DFT results

We ran rev-vdW-DF2 on the transition state for H diffusion into Si-terminated IrSi(011) (axes b < a < c, 1.3 H atoms/nm², between its most stable site up to 2.15 Å deep and that 2.15 to 4.3 Å deep) (remark: a whole plane shifted sideways, so it may depend on the slab's size) and found that its z(H) − z(top atoms of clean surface) is -3.75 Å, its r(H–nearest Ir) is 1.72 Å, its r(H–nearest Si) is 1.79 Å and its Bader net atomic charge Q(H) is -0.25 e.

When gaseous Sc(MeCp)3 (10 Pa in 100 Pa of N2) is calculated with unimolecular rate theory on PBE0-D3(BJ) (remark: the same calculation in ωB97M-V missed its lab check on main-group rates; faster routes may be missing), the log10 of the upper limit to the total single-step unimolecular decomposition rate in s⁻¹ at 100 °C is -10.6, the log10 of the upper limit to the total single-step unimolecular decomposition rate in s⁻¹ at 200 °C is -5.7, the log10 of the upper limit to the total single-step unimolecular decomposition rate in s⁻¹ at 300 °C is -2.4, the log10 of the upper limit to the total single-step unimolecular decomposition rate in s⁻¹ at 400 °C is -0.1 and the T at which k_uni,max = 0.01 s⁻¹ (upper bound, all one-step unimolecular decomposition channels) is 315 °C.